* HfZrS4 (hafnium zirconium sulfide) (Imma, No. 74): r²SCAN+rVV10 density 4.79 g/cm³, energy above competing phases 10 meV/atom, cohesive energy 5.95 eV/atom
* V2OsB2 (P4/mbm): r2SCAN density 10.40 g/cm³, cohesive energy 6.65 eV/atom, states at Fermi level 0.64 per eV per atom
* NaOCN (R3m): r2SCAN density 1.94 g/cm³, cohesive energy 5.12 eV/atom; vs observed: density = 1.937 g/cm³ (F5_1 type)
* LiHfOsBi (F-43m): PBE density 13.61 g/cm³, energy above competing phases 359 meV/atom, cohesive energy 4.90 eV/atom, states at Fermi level 0.13 per eV per atom